Computed values

[MS-B86bl] Rh2AgGe (P4/mmm): electronic density of states near the Fermi level (within about 0.2 eV) = 0.662 states/eV per atom, mean Fermi velocity ⟨vF⟩ = 2.859 10⁵ m/s
[HSE06] ScZrRuPt (F-43m): electronic density of states near the Fermi level (within about 0.2 eV) = 0.611 states/eV per atom, mean Fermi velocity ⟨vF⟩ = 4.938 10⁵ m/s
[rev-vdW-DF2] Li2In (I4/mmm), lattice parameters set to Mg2In values: electronic density of states near the Fermi level (within about 0.2 eV) = 0.358 states/eV per atom
[HISS] CaC2-type yttrium dicarbide, +2% (001) biaxial strain: electronic density of states near the Fermi level (within about 0.2 eV) = 0.220 states/eV per atom, mean Fermi velocity ⟨vF⟩ = 10.72 10⁵ m/s, E_strained − E_unstrained = 8.634 meV per atom, half-trace of the in-plane stress tensor (compression negative) = 4.846 GPa
[AM05+SOC] BaGa3Al (I4mm): electronic density of states near the Fermi level (within about 0.2 eV) = 0.305 states/eV per atom
[AM05] Sr2In (I4/mmm): electronic density of states near the Fermi level (within about 0.2 eV) = 0.810 states/eV per atom, mean Fermi velocity ⟨vF⟩ = 4.701 10⁵ m/s
[HSE06] Ga3In2N4Sb (Cm): electronic density of states near the Fermi level (within about 0.2 eV) = 0.075 states/eV per atom
[r2SCAN+D3(BJ)] ordered Sr0.5Ca0.5Mg2AlSn (Amm2): electronic density of states near the Fermi level (within about 0.2 eV) = 0.246 states/eV per atom
[LDA] Y2CdCu (P4/mmm): electronic density of states near the Fermi level (within about 0.2 eV) = 0.971 states/eV per atom, mean Fermi velocity ⟨vF⟩ = 2.569 10⁵ m/s
[HSEsol] ZnLa2 (Cmcm): electronic density of states near the Fermi level (within about 0.2 eV) = 0.899 states/eV per atom
[LDA] La2MgZnN (P4/mmm): electronic density of states near the Fermi level (within about 0.2 eV) = 0.705 states/eV per atom
[LDA] VSn (R-3m): electronic density of states near the Fermi level (within about 0.2 eV) = 1.301 states/eV per atom, mean Fermi velocity ⟨vF⟩ = 2.766 10⁵ m/s, ΔE relative to P6/mmm = 372.5 meV per atom
[HSE06] PtPdNi2Si2 (P4mm), uniaxially strained by -1.6% along [001]: electronic density of states near the Fermi level (within about 0.2 eV) = 0.098 states/eV per atom, E_strained − E_unstrained = 3.051 meV per atom, uniaxial normal stress (compression negative) = -4.680 GPa
[r2SCAN] NbAu (Cmme): electronic density of states near the Fermi level (within about 0.2 eV) = 0.621 states/eV per atom, mean Fermi velocity ⟨vF⟩ = 5.267 10⁵ m/s, direction-averaged Drude plasma frequency = 6.321 eV, ⟨ρλ⟩ (orientational average) = 8.567 10⁻¹⁶ Ω m²
[r2SCAN] InSn (P4/mmm), uniaxially strained by +1% along [100]: electronic density of states near the Fermi level (within about 0.2 eV) = 0.489 states/eV per atom, mean Fermi velocity ⟨vF⟩ = 11.91 10⁵ m/s
[r2SCAN+SOC] ZrNbSi2As2 (P4mm), lattice parameters set to TiNbSi2As2 values: electronic density of states near the Fermi level (within about 0.2 eV) = 0.248 states/eV per atom